1. zincblende InP (space group No. 216), Bi replacing In (BiIn): DD-RSH-CAM minimum Bi–P interatomic distance in charge state +2 2.61 Å, displacement of Bi from the lattice site in charge state +2 0.03 Å, minimum Bi–P interatomic distance in charge state +1 2.65 Å, displacement of Bi from the lattice site in charge state +1 0.03 Å, minimum Bi–P interatomic distance in charge state 0 2.67 Å, displacement of Bi from the lattice site in charge state 0 0.20 Å